Simulation summary

Compound; Symmetry; Theory; States at the Fermi level per eV per atom of its element (Ir 5d); States at the Fermi level per eV per atom of its element (S 3p)
Ir3S8; R-3, no. 148; r²SCAN; 0.056; 0.043